Ga₂Sr₃Sb₄ [#15] / r2SCAN+rVV10 / frequency of the highest phonon mode: 213 1/cm / highest LO phonon frequency at Γ: 213 1/cm / average phonon wavenumber: 112 1/cm / first-moment Debye temperature: 214 K / max. phononic bandgap width: 9 1/cm / ZPE: 20.8 meV/atom
NiTe₆O₁₃ [#148] / r2SCAN+U / frequency of the highest phonon mode: 788 1/cm / highest LO phonon frequency at Γ: 783 1/cm / average phonon wavenumber: 327 1/cm / first-moment Debye temperature: 627 K / max. phononic bandgap width: 45 1/cm / ZPE: 60.8 meV/atom
MnP₂O₇ [#2] / r2SCAN+U / frequency of the highest phonon mode: 1229 1/cm / average phonon wavenumber: 537 1/cm / first-moment Debye temperature: 1031 K / max. phononic bandgap width: 126 1/cm / ZPE: 99.9 meV/atom / specific heat at constant volume at 298 K: 0.666 J g⁻¹ K⁻¹
Te₂SO₇ [#31] / r2SCAN+rVV10 / frequency of the highest phonon mode: 1229 1/cm / highest LO phonon frequency at Γ: 1228 1/cm / average phonon wavenumber: 429 1/cm / first-moment Debye temperature: 824 K / max. phononic bandgap width: 158 1/cm / ZPE: 79.9 meV/atom
Y3Cu4Si4 [Immm] / r2SCAN meta-GGA / frequency of the highest phonon mode: 402 1/cm / average phonon wavenumber: 198 1/cm / first-moment Debye temperature: 380 K / max. phononic bandgap width: 54 1/cm / ZPE: 36.9 meV/atom / specific heat at constant volume at 298 K: 0.397 J g⁻¹ K⁻¹
ordered Hg₀.₅Cd₀.₅S [#115] / r2SCAN+rVV10 / frequency of the highest phonon mode: 300 1/cm / average phonon wavenumber: 162 1/cm / first-moment Debye temperature: 310 K / max. phononic bandgap width: 74 1/cm / ZPE: 30.0 meV/atom / specific heat at constant volume at 298 K: 0.247 J g⁻¹ K⁻¹
Bi₂Ba₄O₉ [#2] / r2SCAN meta-GGA / frequency of the highest phonon mode: 647 1/cm / highest LO phonon frequency at Γ: 641 1/cm
double perovskite OsSm₂LiO₆ / r2SCAN meta-GGA / frequency of the highest phonon mode: 709 1/cm / average phonon wavenumber: 336 1/cm / first-moment Debye temperature: 646 K / max. phononic bandgap width: 19 1/cm / ZPE: 62.6 meV/atom / specific heat at constant volume at 298 K: 0.329 J g⁻¹ K⁻¹
PtFeMg₂O₆ [#146] / r2SCAN+U (remark: may be too low, without LO-TO splitting) / frequency of the highest phonon mode: 672 1/cm
InPd₅P [#123] / r2SCAN meta-GGA / frequency of the highest phonon mode: 329 1/cm / average phonon wavenumber: 158 1/cm / first-moment Debye temperature: 303 K / max. phononic bandgap width: 54 1/cm / ZPE: 29.4 meV/atom / specific heat at constant volume at 298 K: 0.243 J g⁻¹ K⁻¹
alpha-NaVO3 [C2/c] / r2SCAN meta-GGA / frequency of the highest phonon mode: 1036 1/cm / highest LO phonon frequency at Γ: 1027 1/cm / average phonon wavenumber: 374 1/cm / first-moment Debye temperature: 717 K / max. phononic bandgap width: 112 1/cm / ZPE: 69.5 meV/atom
K₂NaCoN₆O₁₂ [#202] / r2SCAN+U / frequency of the highest phonon mode: 1477 1/cm / highest LO phonon frequency at Γ: 1469 1/cm / average phonon wavenumber: 505 1/cm / first-moment Debye temperature: 968 K / max. phononic bandgap width: 499 1/cm / ZPE: 93.8 meV/atom
CuRhSiS4 [Imma] / r2SCAN meta-GGA / frequency of the highest phonon mode: 471 1/cm / highest LO phonon frequency at Γ: 471 1/cm / average phonon wavenumber: 274 1/cm / first-moment Debye temperature: 526 K / max. phononic bandgap width: 0 1/cm / ZPE: 51.0 meV/atom
Cs₂V₂O₆·H₂O [#57] / r2SCAN meta-GGA / frequency of the highest phonon mode: 3542 1/cm / highest LO phonon frequency at Γ: 3542 1/cm / average phonon wavenumber: 544 1/cm / first-moment Debye temperature: 1043 K / max. phononic bandgap width: 1836 1/cm / ZPE: 101.1 meV/atom
GaPtY [#62] / r2SCAN meta-GGA / frequency of the highest phonon mode: 215 1/cm / average phonon wavenumber: 128 1/cm / first-moment Debye temperature: 246 K / max. phononic bandgap width: 0 1/cm / ZPE: 23.8 meV/atom / specific heat at constant volume at 298 K: 0.204 J g⁻¹ K⁻¹
SnTiCa₂Si₂O₁₀ [#2] / r2SCAN meta-GGA / frequency of the highest phonon mode: 1026 1/cm / highest LO phonon frequency at Γ: 1020 1/cm / average phonon wavenumber: 432 1/cm / first-moment Debye temperature: 828 K / max. phononic bandgap width: 88 1/cm / ZPE: 80.3 meV/atom
Cu₃K₂P₄O₁₂F₄ [#14] / r2SCAN meta-GGA / frequency of the highest phonon mode: 1201 1/cm / highest LO phonon frequency at Γ: 1201 1/cm / average phonon wavenumber: 436 1/cm / first-moment Debye temperature: 837 K / max. phononic bandgap width: 162 1/cm / ZPE: 81.2 meV/atom
MoGa₂ScO₆ [#15] / r2SCAN+U / frequency of the highest phonon mode: 767 1/cm / highest LO phonon frequency at Γ: 763 1/cm / average phonon wavenumber: 381 1/cm / first-moment Debye temperature: 732 K / max. phononic bandgap width: 0 1/cm / ZPE: 70.9 meV/atom
NaSn(C₂O₄)F·H₂O [#2] / r2SCAN+rVV10 / frequency of the highest phonon mode: 3665 1/cm / highest LO phonon frequency at Γ: 3665 1/cm / average phonon wavenumber: 687 1/cm / first-moment Debye temperature: 1318 K / max. phononic bandgap width: 1683 1/cm / ZPE: 127.7 meV/atom
GaBaAsO [#186] / r2SCAN meta-GGA / frequency of the highest phonon mode: 637 1/cm / average phonon wavenumber: 201 1/cm / first-moment Debye temperature: 385 K / max. phononic bandgap width: 170 1/cm / ZPE: 37.3 meV/atom / specific heat at constant volume at 298 K: 0.303 J g⁻¹ K⁻¹
MnSrBaS₃ [#62] / r2SCAN+rVV10 / frequency of the highest phonon mode: 344 1/cm / average phonon wavenumber: 170 1/cm / first-moment Debye temperature: 326 K / max. phononic bandgap width: 27 1/cm / ZPE: 31.6 meV/atom / specific heat at constant volume at 298 K: 0.372 J g⁻¹ K⁻¹
Sr3GaN3 [P63/m] / r2SCAN meta-GGA / frequency of the highest phonon mode: 615 1/cm / highest LO phonon frequency at Γ: 615 1/cm / average phonon wavenumber: 257 1/cm / first-moment Debye temperature: 494 K / max. phononic bandgap width: 90 1/cm / ZPE: 47.9 meV/atom
SrCa4P8 [C2/m] / r2SCAN meta-GGA / frequency of the highest phonon mode: 492 1/cm / highest LO phonon frequency at Γ: 492 1/cm / average phonon wavenumber: 229 1/cm / first-moment Debye temperature: 440 K / max. phononic bandgap width: 49 1/cm / ZPE: 42.6 meV/atom
CaFr₂H₄ [#139] / r2SCAN meta-GGA / frequency of the highest phonon mode: 1189 1/cm / highest LO phonon frequency at Γ: 1057 1/cm / average phonon wavenumber: 419 1/cm / first-moment Debye temperature: 803 K / max. phononic bandgap width: 194 1/cm / ZPE: 77.9 meV/atom
C₇H₅Br₂O₂Re [#11] / r2SCAN+rVV10 / frequency of the highest phonon mode: 3263 1/cm / highest LO phonon frequency at Γ: 3263 1/cm / average phonon wavenumber: 899 1/cm / first-moment Debye temperature: 1725 K / max. phononic bandgap width: 1129 1/cm / ZPE: 167.2 meV/atom
GaPd₂Hf₂Sb [#122] / r2SCAN meta-GGA / frequency of the highest phonon mode: 214 1/cm / highest LO phonon frequency at Γ: 214 1/cm / average phonon wavenumber: 144 1/cm / first-moment Debye temperature: 277 K / max. phononic bandgap width: 0 1/cm / ZPE: 26.9 meV/atom
CuSnO₅As [#15] / r2SCAN meta-GGA (remark: has imaginary modes; may be too low, without LO-TO splitting) / frequency of the highest phonon mode: 878 1/cm
Cu2InF6 [Pnnm] / r2SCAN meta-GGA (remark: may be too low, without LO-TO splitting) / frequency of the highest phonon mode: 506 1/cm
MgNH (magnesium imide) [#175] / r2SCAN meta-GGA / frequency of the highest phonon mode: 3463 1/cm / average phonon wavenumber: 761 1/cm / first-moment Debye temperature: 1460 K / max. phononic bandgap width: 2507 1/cm / ZPE: 141.5 meV/atom / specific heat at constant volume at 298 K: 1.18 J g⁻¹ K⁻¹
WO₂ (tungsten(IV) oxide) [#136] / r2SCAN+U (remark: may be too low, without LO-TO splitting) / frequency of the highest phonon mode: 681 1/cm
AgAlO₂ (silver aluminium oxide) [#33] / r2SCAN meta-GGA / frequency of the highest phonon mode: 911 1/cm / highest LO phonon frequency at Γ: 911 1/cm / average phonon wavenumber: 368 1/cm / first-moment Debye temperature: 705 K / max. phononic bandgap width: 156 1/cm / ZPE: 68.3 meV/atom
NaSr4Sb3O12 [P21/c] / r2SCAN meta-GGA / frequency of the highest phonon mode: 798 1/cm / highest LO phonon frequency at Γ: 791 1/cm / average phonon wavenumber: 319 1/cm / first-moment Debye temperature: 611 K / max. phononic bandgap width: 68 1/cm / ZPE: 59.2 meV/atom